Calculated properties

According to GGA-PBEsol, the point defect Na_Pt in trigonal Al3Pt2 (P-3m1, no. 164) (1 in 18) has an electronic DOS in a window of about ±0.4 eV centered on the Fermi energy of 0.203 states/eV per atom.
According to optB88-vdW, monoclinic Rh4Mg8Ca (C2/m, no. 12) has an electronic DOS in a window of about ±0.4 eV centered on the Fermi energy of 0.603 states/eV per atom.
At the r²SCAN level, P substituting for B in AlB2-type CrB2 (P6/mmm) (25% P) shows an electronic DOS in a window of about ±0.4 eV centered on the Fermi energy of 0.362 states/eV per atom, a spin polarisation of the electronic states near the Fermi level of 24.77 %, a net spin magnetic moment per cell of 3.869 μB and a maximum atom-resolved spin moment of 2.082 μB.
According to TASK, Y8Ge3SbTe4 (R-3m) has an electronic DOS in a window of about ±0.4 eV centered on the Fermi energy of 0.184 states/eV per atom.
At the rVV10 level, the neutral point defect V_W (site 3 of 3) in monoclinic W3NbSSe7 (Pm, no. 6) (24-atom cell) shows an electronic DOS in a window of about ±0.4 eV centered on the Fermi energy of 0.503 states/eV per atom.
According to BLYP, trigonal InCuLa (P31m, no. 157) has an electronic DOS in a window of about ±0.4 eV centered on the Fermi energy of 0.685 states/eV per atom.
According to HSE, the point defect Zn_Ni in tetragonal Ni4Si (I4/m, no. 87) (4.17% Zn) has an electronic DOS in a window of about ±0.4 eV centered on the Fermi energy of 0.560 states/eV per atom.
At the GGA-PBEsol level, the point defect Ba_Sr in infinite-layer CuSrO2 (1 in 8) shows an electronic DOS in a window of about ±0.4 eV centered on the Fermi energy of 0.220 states/eV per atom.
According to GGA-PBEsol, Mg2Zn3Ga4 (Fmmm) has an electronic DOS in a window of about ±0.4 eV centered on the Fermi energy of 0.348 states/eV per atom.
According to r²SCAN, orthorhombic AlNb3C (Cmcm, no. 63) has an electronic DOS in a window of about ±0.4 eV centered on the Fermi energy of 0.436 states/eV per atom.
According to rev-vdW-DF2, CuAl2-type NiTa2 has an electronic DOS in a window of about ±0.4 eV centered on the Fermi energy of 0.918 states/eV per atom.
At the HSE level, the point defect Ir_Co in cubic CoRuV6 (Pm-3, no. 200) (1 in 4) shows an electronic DOS in a window of about ±0.4 eV centered on the Fermi energy of 0.507 states/eV per atom.
At the HISS level, the neutral point defect Mo_Al (next to 4 Al, 2 Mo, 2 Nb and 4 Ni) in tetragonal Al4Ni2MoNb (P-4m2, no. 115) (32-atom cell) shows an electronic DOS in a window of about ±0.4 eV centered on the Fermi energy of 0.572 states/eV per atom.
According to rVV10, the point defect I_Te in trigonal HfSTe (P-3m1, no. 164) (1 in 8) has an electronic DOS in a window of about ±0.4 eV centered on the Fermi energy of 0.347 states/eV per atom.
At the GGA-PBEsol level, the point defect Lu_Y (16-fold site) in monoclinic Ni3Y (C2/m, no. 12) (1 in 9) shows an electronic DOS in a window of about ±0.4 eV centered on the Fermi energy of 0.994 states/eV per atom, a spin polarisation of the electronic states near the Fermi level of -6.41 % and a maximum atom-resolved spin moment of 0.091 μB.
At the HSEsol level, orthorhombic RuSrO3 (C222_1, no. 20) shows an electronic DOS in a window of about ±0.4 eV centered on the Fermi energy of 0.383 states/eV per atom.
According to GGA-PBEsol, the neutral point defect V_O (site 1 of 4) in monoclinic NiCu2SiO5 (C2/m, no. 12) (36-atom cell) (remark: doubtful: the moment doesn't fit the electron count, so bands are partly filled on this k-mesh) has an electronic DOS in a window of about ±0.4 eV centered on the Fermi energy of 0.359 states/eV per atom, a spin polarisation of the electronic states near the Fermi level of -9.81 %, a net spin magnetic moment per cell of 9.761 μB and a maximum atom-resolved spin moment of 1.552 μB.
According to SOGGA, a neutral Zr interstitial in YZrZn (Cmcm) (36-atom cell) has an electronic DOS in a window of about ±0.4 eV centered on the Fermi energy of 0.914 states/eV per atom.
According to r²SCAN+rVV10, the point defect Co_Ir in orthorhombic IrCaSr2 (Pnma, no. 62) (1 in 8) has an electronic DOS in a window of about ±0.4 eV centered on the Fermi energy of 0.587 states/eV per atom.
According to HSE06+D3(BJ), orthorhombic Bi4TiHf3 (Pmmn, no. 59) has an electronic DOS in a window of about ±0.4 eV centered on the Fermi energy of 0.564 states/eV per atom.
According to GGA-PBEsol, the neutral point defect P_Au in tetragonal AuSrP (I-4m2, no. 119) (30-atom cell) has an electronic DOS in a window of about ±0.4 eV centered on the Fermi energy of 0.283 states/eV per atom.
At the HISS level, the point defect Co_Ni (site 1 of 2) in tetragonal Al6Cu3Ni2Pt (P4mm, no. 99) (1 in 8) shows an electronic DOS in a window of about ±0.4 eV centered on the Fermi energy of 0.191 states/eV per atom.
According to HSE, the neutral point defect Al_Y in cubic AlScYMg (F-43m, no. 216) (32-atom cell) has an electronic DOS in a window of about ±0.4 eV centered on the Fermi energy of 0.506 states/eV per atom.
At the r²SCAN level, the point defect Pt_Nb in hexagonal Nb3S4 (P6_3/m, no. 176) (1 in 12) shows an electronic DOS in a window of about ±0.4 eV centered on the Fermi energy of 0.364 states/eV per atom.